formula; case; functional; remark; result
NH2/H-terminated Si(100)-(2×1) (one of each per dimer, all NH2 on the same side of the dimer row); reaction N-H* + Hf(MeCp)2Me(OMe) → N-Hf(MeCp)2(OMe)* + CH4 (Hf(MeCp)2Me(OMe) = methoxo(methyl)bis(methylcyclopentadienyl)hafnium), 1.18 nm² surface unit cell; r2SCAN+rVV10; -; "H-C distance at the transition state (a bond that the reaction forms) 1.46 Å; Hf-N distance at the transition state (a bond that the reaction forms) 2.32 Å; N-H distance at the transition state (a bond that the reaction breaks) 1.24 Å; Hf-C distance at the transition state (a bond that the reaction breaks) 2.65 Å; lower bound on the transition state's imaginary frequency 1127 cm-1; zero-point correction to the transition-state energy (relative to the separated reactants) -0.03 eV"
a-HfO2 slab with 6.7 surface OH per nm²; "reaction O-H* + HfCp(OMe)3 → O-Hf(OMe)3* + CpH (HfCp(OMe)3 = (cyclopentadienyl)trimethoxohafnium) at a full inhibitor layer of (dimethylamino)trimethylsilane (bound by SiMe3(NMe2) + H* → SiC3H9* + C2H7N; 2.5 per nm²), 1.19 nm² surface unit cell"; r2SCAN+rVV10; one patch of a glass that a learned potential made; "reacting H-C distance at the transition state 1.25 Å; reacting Hf-O distance at the transition state 2.18 Å; reacting O-H distance at the transition state 1.44 Å; reacting Hf-C distance at the transition state (shortest of 5) 2.57 Å; reacting Hf-C distance at the transition state (longest of 5) 2.65 Å"
clean Cu(111); "reaction C2H5S2* → C2H4S + SH* at a full inhibitor layer of 1,2-ethanedithiol (bound by ethanedithiol → C2H5S2* + ½ H2; 6.1 per nm²), 1.48 nm² surface unit cell"; transition-state theory on r2SCAN+rVV10; "this method missed its lab check on layers' densities and losses; its electronic state is in doubt; with estimated vibrations"; "log10 of the net rate per site in s⁻¹, ignoring competing reactions (150 °C) -7.2; log10 of the net rate per site in s⁻¹, ignoring competing reactions (250 °C) -3.3; log10 of the net rate per site in s⁻¹, ignoring competing reactions (350 °C) -0.6; log10 of the net rate per site in s⁻¹, ignoring competing reactions (450 °C) 1.3"
bare TaN(100) (cubic, distorted); "reaction MoO2(acac)2 → C10H13MoO6* + H* (by C-H scission, with the H going to the surface's N; MoO2(acac)2 = bis(acetylacetonato)dioxomolybdenum), 1.54 nm² surface unit cell, gas-phase pressure of 10 Pa"; transition-state theory on r2SCAN+rVV10; "this method missed its lab check on sticking probabilities; a structure isn't fully relaxed; crowded by its periodic images; other bonds change too; the adsorbed molecule has a nearly broken bond; the ideal slab's distortion is peculiar to this cell; the product can fall back, so it assumes a further step that takes 1 s; with estimated vibrations"; "log10 of the net rate per site in s⁻¹, ignoring competing reactions (150 °C) -2.7; log10 of the net rate per site in s⁻¹, ignoring competing reactions (250 °C) -2.4; log10 of the net rate per site in s⁻¹, ignoring competing reactions (350 °C) -2.1; log10 of the net rate per site in s⁻¹, ignoring competing reactions (450 °C) -1.9"
clean Ru(0001); "H2O adsorbed on a full inhibitor layer of 1-hexyne (bound by BuCCH → C6H9* + ½ H2; 6.3 per nm²), 1.57 nm² surface unit cell, gas-phase pressure of 10 Pa"; transition-state theory on r2SCAN+rVV10; this method missed its lab check on layers' densities and losses; log10 of the equilibrium fractional coverage by the intact molecule, ignoring reactions (250 °C) -7.8
wurtzite CoO(0001) with 5.7 bridging OH per nm² (a model of cobalt's native oxide); "reaction O-[C6H11]* + Hf(NMe2)4 → O-Hf(NMe2)3* + [C6H11]NMe2* (Hf(NMe2)4 = tetrakis(dimethylamido)hafnium) at a full inhibitor layer of 3-hexyne (bound by hexyne + H* → C6H11*; 2.8 per nm²), less one molecule per cell,, 1.40 nm² cell, gas at 10 Pa"; transition-state theory on r2SCAN+rVV10; "not checked against measurements; an unconfirmed saddle; with estimated vibrations"; "log10 of the prefactor of the reaction from the adsorbed state in s⁻¹ (250 °C) 7.0; log10 of the rate constant of the reaction from the adsorbed state in s⁻¹ (250 °C) -5.7"
bare (100) face of TiN; "reaction MoO2(acac)2 → C10H13MoO6* + H* (by C-H scission, with the H going to the surface's N; MoO2(acac)2 = bis(acetylacetonato)dioxomolybdenum), 1.78 nm² surface unit cell"; r2SCAN+rVV10; "this method missed its lab check on barriers; crowded by its periodic images"; transition-state energy (relative to the separated reactants) -4.43 eV
amorphous Si3N4 with surface densities of 4.3 NH2 and 4.3 NH per nm²; "reaction N-H* + Ru(EtCp)2 → N-Ru(EtCp)* + EtCpH (Ru(EtCp)2 = bis(ethylcyclopentadienyl)ruthenium) at a full inhibitor layer of octylphosphonic acid (bound by OctPO3H2 + NH2* → PC8H18O3* + NH3; 4.3 per nm²), 1.16 nm² surface unit cell"; r2SCAN+rVV10; "not checked against measurements; from a constrained structure, not a true saddle; its edge-sharing tetrahedra may be unusually reactive; one patch of a glass that a learned potential made; other bonds change too; the slab has a lower form"; "transition-state energy (relative to the separated reactants) 7.47 eV; activation barrier (from the adsorbed state) 8.09 eV; shift of the transition-state energy by the inhibitor (inhibited less uninhibited surface, each at its best site) 5.86 eV"
α-cristobalite SiO2(101) with 4.9 single silanols per nm²; "reaction O-H* + HfCp(NMe2)3 → O-Hf(NMe2)3* + CpH (with further changes of bonds; HfCp(NMe2)3 = (cyclopentadienyl)tris(dimethylamido)hafnium), 1.63 nm² cell"; r2SCAN+rVV10; other bonds change too; length of the new Hf-O bond in the product 2.01 Å
amorphous MoO3 with 4.1 OH per nm² (a model of molybdenum's native oxide), carrying the product of O-H* + Mo(NtBu)2(NMe2)2 → O-Mo(NtBu)2(NMe2)* + HNMe2; H2 adsorbed, 1.46 nm² surface unit cell; optB88-vdW//r2SCAN+rVV10; "not checked against measurements; one patch of a glass that a learned potential made"; molecular adsorption energy (negative if bound) -0.14 eV
clean W(110); "reaction C8H17S* + H2O → OctSH + OH* at a full inhibitor layer of 1-octanethiol (bound by OctSH → C8H17S* + ½ H2; 6.1 per nm²), 1.48 nm² surface unit cell"; rev-vdW-DF2//r2SCAN+rVV10; "r2SCAN+rVV10 missed its lab check on layers' densities and losses; a higher saddle may lie on the way; other bonds change too"; largest barrier from a minimum on the path itself 0.74 eV
Cu2O(100) with 5.6 bridging OH per nm² (a model of copper's native oxide), carrying the product of Mo(cht)(CO)3 → Mo(cht)(CO)2* + CO; reaction Mo(cht)(CO)2* + H2 → Mo(cht)(CO)(H2)* + CO, 1.43 nm² surface unit cell; r2SCAN+rVV10; "not checked against measurements; an unconfirmed saddle; the adsorbed and transition states count from slightly different forms of the surface"; activation barrier (from the adsorbed state) 1.12 eV